| crystal | case | functional | remark | XPS chemical shift ΔEb of the O 1s level relative to its mean in the defect-free film [eV] |
|---|---|---|---|---|
| amorphous InGaZnO4 of low density (5.53 g/cm³) | O atom (neighbours Zn at 2.00 Å (which has 4 O), Zn at 2.15 Å (3 O), In at 2.15 Å (5 O), In at 2.25 Å (5 O); 2.05 Å from the defect) at an O vacancy holding one H (charge -1; as H on metal; the missing O was bonded to 2 In and 1 Zn; nearest metals In at 2.0 Å, In at 2.1 Å, Zn at 2.7 Å, Zn at 3.5 Å and In at 3.6 Å) | LAK ΔSCF on r2SCAN geometries | not checked against measurements; a learned potential made the glass; it may ionize in a larger cell; metals trap two of the electrons, and in HSE06 such forms are almost never as stable as charge +1; without the cell's charged background, about 0.2 eV higher per unit of positive charge | -1.02 |